Computed values

compound  space group  case  theory  remark  surface energy γ [J/m^2]
SbAlTe3(010) surface  P2_1/m  8.1 Å film  HSE12s  doubtful: it includes the strain energy of another functional's geometry  0.05